Simulation summary

Q: What does HSE06 on r2SCAN geometries give for an O atom (bonded to 3 In and 1 Ga; 3.63 Å from the defect) at an O vacancy (charge 0; the missing O was bonded to 2 In and 1 Ga; nearest metals Ga at 1.6 Å, In at 2.0 Å, In at 2.6 Å, In at 2.9 Å and In at 3.7 Å) in amorphous In-Ga oxide (In:Ga = 3:1) (remark: such values missed their lab check; a learned potential made the glass)?
A: The oxygen-17 quadrupolar coupling C_Q is -2.40 MHz.

Task: estimate the DFT (r2SCAN) result for an O atom (bonded to 1 In and 3 Zn; 3.10 Å from the defect) at an O vacancy (charge +2; the missing O was bonded to 2 In and 2 Zn; nearest metals Zn at 1.8 Å, Zn at 2.4 Å, In at 2.6 Å, Zn at 2.6 Å and In at 2.7 Å) in amorphous InZnO_x (In/Zn = 1/3) (remark: such values missed their lab check; a learned potential made the glass).
Answer: oxygen-17 quadrupolar coupling C_Q -0.90 MHz and EFG asymmetry parameter η 0.82

Task: estimate the HSE06 on r2SCAN geometries result for an O atom (of a hydroxyl; neighbours In at 2.29 Å (which has 6 O), In at 2.32 Å (5 O), In at 2.37 Å (4 O); H at 0.977 Å; 0.98 Å from the defect) at interstitial H (charge -1; as a hydroxyl; nearest metals In at 2.7 Å, In at 2.8 Å, In at 2.8 Å, Ga at 2.9 Å and Zn at 3.3 Å) in non-crystalline In–Ga–Zn oxide with [In]:[Ga]:[Zn] = 3:1:2 (remark: such values missed their lab check; a learned potential made the glass; it may ionize in a larger cell; metals trap two of the electrons, and in HSE06 such forms are almost never as stable as charge +1).
Answer: oxygen-17 quadrupolar coupling C_Q -5.80 MHz and EFG asymmetry parameter η 0.21

Q: What does DFT (r2SCAN) give for an O atom (bonded to 2 In and 1 Ga; 3.67 Å from the defect) at interstitial H (charge +1; as a hydroxyl; nearest metals Ga at 2.4 Å, In at 2.4 Å, Ga at 2.6 Å, Ga at 2.6 Å and In at 2.8 Å) in amorphous In-Ga oxide (In:Ga = 2:1) (remark: such values missed their lab check; a learned potential made the glass; includes a lasting rearrangement of the glass)?
A: The oxygen-17 quadrupolar coupling C_Q is 5.55 MHz and the EFG asymmetry parameter η is 0.19.

Task: estimate the LAK on r2SCAN geometries result for an O atom (bonded to 1 In, 1 Ga and 2 Zn; 3.09 Å from the defect) at an O vacancy (charge 0; the missing O was bonded to 2 Ga and 1 Zn; nearest metals Ga at 1.1 Å, Zn at 2.1 Å, Ga at 2.8 Å, Ga at 3.0 Å and Ga at 3.2 Å) in amorphous InGaZnO4 (remark: such values missed their lab check; a learned potential made the glass).
Answer: oxygen-17 quadrupolar coupling C_Q 4.28 MHz

Task: estimate the HSE06 on r2SCAN geometries result for an O atom (bonded to 2 Ga and 2 Zn; 3.79 Å from the defect) at an O vacancy (charge +2; the missing O was bonded to 2 In and 2 Zn; nearest metals Zn at 2.2 Å, Zn at 2.4 Å, In at 2.5 Å, In at 2.7 Å and Ga at 2.9 Å) in non-crystalline In–Ga–Zn oxide with [In]:[Ga]:[Zn] = 2:1:1 (remark: such values missed their lab check; a learned potential made the glass; includes a lasting rearrangement of the glass).
Answer: oxygen-17 quadrupolar coupling C_Q 2.79 MHz

Task: estimate the DFT (r2SCAN) result for an O atom (bonded to 1 In and 2 Ga; to 2 In and 2 Ga without the defect; 3.77 Å from the defect) at interstitial H (charge +1; as a hydroxyl; nearest metals Ga at 2.3 Å, Zn at 2.6 Å, Ga at 2.9 Å, In at 3.1 Å and Ga at 3.2 Å) in amorphous In-Ga-Zn oxide (In:Ga:Zn = 2:2:1) (remark: such values missed their lab check; a learned potential made the glass; includes a lasting rearrangement of the glass).
Answer: oxygen-17 quadrupolar coupling C_Q 4.13 MHz and EFG asymmetry parameter η 0.53

Q: What does HSE06 on r2SCAN geometries give for an O atom (bonded to 2 Ga and 1 Zn; 3.62 Å from the defect) at an O vacancy holding one H (charge -1; as H on metal; the missing O was bonded to 2 Ga and 2 Zn; nearest metals Zn at 1.9 Å, Ga at 2.1 Å, Ga at 2.1 Å, Zn at 2.2 Å and Zn at 3.2 Å) in amorphous GaZnO_x (Ga/Zn = 1/1) (remark: such values missed their lab check; a learned potential made the glass; metals trap two of the electrons, and in HSE06 such forms are almost never as stable as charge +1)?
A: The oxygen-17 quadrupolar coupling C_Q is -5.18 MHz.

Q: What does DFT (r2SCAN) give for an O atom (bonded to 1 In and 3 Zn; 2.28 Å from the defect) at interstitial H (charge +1; as a hydroxyl; nearest metals In at 2.5 Å, Zn at 2.5 Å, Zn at 2.5 Å, Zn at 2.7 Å and In at 2.8 Å) in amorphous In-Ga-Zn oxide (In:Ga:Zn = 1:1:4) (remark: such values missed their lab check; a learned potential made the glass; includes a lasting rearrangement of the glass)?
A: The oxygen-17 quadrupolar coupling C_Q is 3.28 MHz and the EFG asymmetry parameter η is 0.42.

Task: estimate the DFT (r2SCAN) result for an O atom (bonded to 2 Ga and 2 Zn at 1.82 to 2.41 Å) in non-crystalline In–Ga–Zn oxide with [In]:[Ga]:[Zn] = 1:3:2 (quenched structure 2, no defects) (remark: such values missed their lab check; a learned potential made the glass).
Answer: oxygen-17 quadrupolar coupling C_Q -3.92 MHz and EFG asymmetry parameter η 0.59

Task: estimate the LAK on r2SCAN geometries result for an O atom (bonded to 1 Ga and 2 Zn at 1.82 to 1.92 Å) in non-crystalline In–Ga–Zn oxide with [In]:[Ga]:[Zn] = 1:3:6 (quenched structure 1, no defects) (remark: such values missed their lab check; a learned potential made the glass).
Answer: oxygen-17 quadrupolar coupling C_Q 5.39 MHz

Task: estimate the r2SCAN with semicore states result for an O atom (bonded to 2 Ga and 1 Zn at 1.87 to 1.91 Å) in non-crystalline In–Ga–Zn oxide with [In]:[Ga]:[Zn] = 1:1:2 (quenched structure 6, no defects) (remark: such values missed their lab check; a learned potential made the glass).
Answer: oxygen-17 quadrupolar coupling C_Q 6.83 MHz

Q: What does DFT (r2SCAN) give for an O atom (bonded to 2 In and 2 Ga; 2.72 Å from the defect) at an O vacancy holding two H (charge 0; as two H on metals; the missing O was bonded to 1 In and 2 Ga; nearest metals Ga at 1.9 Å, Ga at 2.0 Å, In at 2.2 Å, In at 3.2 Å and Ga at 3.2 Å) in amorphous InGaO_x (In/Ga = 1/1) (remark: such values missed their lab check; a learned potential made the glass)?
A: The oxygen-17 quadrupolar coupling C_Q is -1.71 MHz and the EFG asymmetry parameter η is 0.72.

Task: estimate the LAK on r2SCAN geometries result for an O atom (bonded to 1 In and 2 Ga; 3.01 Å from the defect) at an O vacancy holding one H (charge -1; as H on metal; the missing O was bonded to 3 In; nearest metals In at 1.4 Å, In at 2.1 Å, In at 2.3 Å, Zn at 2.9 Å and Zn at 3.3 Å) in amorphous In-Ga-Zn oxide (In:Ga:Zn = 4:2:3) (remark: such values missed their lab check; a learned potential made the glass; it may ionize in a larger cell; metals trap two of the electrons, and in HSE06 such forms are almost never as stable as charge +1).
Answer: oxygen-17 quadrupolar coupling C_Q 5.08 MHz

Q: What does r2SCAN with semicore states give for an O atom (bonded to 3 Ga at 1.86 to 2.05 Å) in amorphous Ga2O3 (quenched structure 3, no defects) (remark: such values missed their lab check; a learned potential made the glass)?
A: The oxygen-17 quadrupolar coupling C_Q is 6.50 MHz.

Task: estimate the DFT (r2SCAN) result for an O atom (bonded to 2 In and 2 Zn; 3.70 Å from the defect) at an O vacancy (charge 0; the missing O was bonded to 1 In and 2 Ga; nearest metals Ga at 1.6 Å, Ga at 1.6 Å, In at 2.7 Å, Ga at 3.2 Å and Zn at 3.3 Å) in non-crystalline In–Ga–Zn oxide with [In]:[Ga]:[Zn] = 2:1:2 (remark: such values missed their lab check; a learned potential made the glass).
Answer: oxygen-17 quadrupolar coupling C_Q -3.26 MHz and EFG asymmetry parameter η 0.74

Task: estimate the DFT (r2SCAN) result for an O atom (bonded to 1 In, 1 Ga and 2 Zn; 3.71 Å from the defect) at an O vacancy (charge 0; the missing O was bonded to 2 In and 2 Zn; nearest metals In at 1.6 Å, Zn at 1.8 Å, Zn at 2.1 Å, In at 2.3 Å and Ga at 3.7 Å) in amorphous In-Ga-Zn oxide (In:Ga:Zn = 5:1:6) (remark: such values missed their lab check; a learned potential made the glass).
Answer: oxygen-17 quadrupolar coupling C_Q 3.59 MHz and EFG asymmetry parameter η 0.37

Q: What does HSE06 on r2SCAN geometries give for an O atom (bonded to 4 In; 3.00 Å from the defect) at interstitial H (charge -1; as H on metal; nearest metals In at 1.7 Å, In at 2.0 Å, In at 3.0 Å, In at 3.1 Å and In at 3.1 Å) in amorphous In2O3 (remark: such values missed their lab check; a learned potential made the glass; usually not the lowest form at this charge; includes a lasting rearrangement of the glass)?
A: The oxygen-17 quadrupolar coupling C_Q is -4.28 MHz.

Task: estimate the HSE06 on r2SCAN geometries result for an O atom (bonded to 3 In; 2.52 Å from the defect) at interstitial H (charge -1; as H on metal; nearest metals In at 1.9 Å, In at 1.9 Å, In at 3.0 Å, In at 3.1 Å and In at 3.4 Å) in amorphous InZnO_x (In/Zn = 2/1) (remark: such values missed their lab check; a learned potential made the glass; the structure isn't a minimum in HSE06; usually not the lowest form at this charge).
Answer: oxygen-17 quadrupolar coupling C_Q 3.78 MHz

Q: What does r2SCAN with semicore states give for an O atom (bonded to 1 In and 2 Ga at 1.85 to 2.20 Å) in non-crystalline In–Ga–Zn oxide with [In]:[Ga]:[Zn] = 1:2:1 (quenched structure 4, no defects) (remark: such values missed their lab check; a learned potential made the glass; the sign means little, as η is near 1)?
A: The oxygen-17 quadrupolar coupling C_Q is 3.34 MHz.

Task: estimate the DFT (r2SCAN) result for an O atom (bonded to 2 In and 1 Ga; to 3 In and 1 Ga without the defect; 3.28 Å from the defect) at interstitial H (charge -1; as a hydroxyl; nearest metals In at 2.7 Å, In at 2.7 Å, In at 2.9 Å, In at 3.0 Å and Ga at 3.0 Å) in non-crystalline In–Ga–Zn oxide with [In]:[Ga]:[Zn] = 3:1:1 (remark: such values missed their lab check; a learned potential made the glass; metals trap two of the electrons, and in HSE06 such forms are almost never as stable as charge +1).
Answer: oxygen-17 quadrupolar coupling C_Q 5.93 MHz and EFG asymmetry parameter η 0.25

Q: What does HSE06 on r2SCAN geometries give for an O atom (bonded to 3 In and 1 Zn; 3.49 Å from the defect) at an O vacancy holding one H (charge -1; as H on metal; the missing O was bonded to 3 In and 1 Zn; nearest metals In at 1.7 Å, In at 2.3 Å, In at 2.5 Å, In at 2.5 Å and Zn at 3.5 Å) in amorphous In-Zn oxide (In:Zn = 1:1) (remark: such values missed their lab check; a learned potential made the glass; it may ionize in a larger cell; metals trap two of the electrons, and in HSE06 such forms are almost never as stable as charge +1)?
A: The oxygen-17 quadrupolar coupling C_Q is -2.70 MHz.

Task: estimate the HSE06 on r2SCAN geometries result for an O atom (bonded to 1 In, 2 Ga and 1 Zn at 1.90 to 2.32 Å) in non-crystalline In–Ga–Zn oxide with [In]:[Ga]:[Zn] = 1:4:1 (quenched structure 1, no defects) (remark: such values missed their lab check; a learned potential made the glass).
Answer: oxygen-17 quadrupolar coupling C_Q 4.21 MHz

Q: What does DFT (r2SCAN) give for an O atom (bonded to 3 Ga; 3.03 Å from the defect) at an O vacancy (charge 0; the missing O was bonded to 2 In and 2 Ga; nearest metals Ga at 1.8 Å, In at 1.8 Å, Ga at 2.2 Å, In at 2.8 Å and Ga at 3.5 Å) in amorphous InGaO_x (In/Ga = 1/2) (remark: such values missed their lab check; a learned potential made the glass; includes a lasting rearrangement of the glass; the sign means little, as η is near 1)?
A: The oxygen-17 quadrupolar coupling C_Q is 5.40 MHz and the EFG asymmetry parameter η is 0.99.